* hydroxylated Al2O3(0001) of the α phase, with 15.3 bridging OH groups per nm², reaction O-AlMeCl* + N2O → O-AlCl(OMe)* + N2 (oxidant's insertion; following O-H* + AlMe2Cl → O-AlMeCl* + CH4; the grafted Al is bonded to one O and two OH of the surface), simulation box cross-sectional area: 1.37 nm2: r²SCAN+rVV10 (remark: charges from the smooth valence density) QTAIM charge on the reacting Al atom at the transition state 2.47 e, QTAIM charge on the reacting C atom at the transition state -0.38 e, QTAIM charge on the reacting N atom at the transition state 0.05 e, QTAIM charge on the reacting O atom at the transition state -0.61 e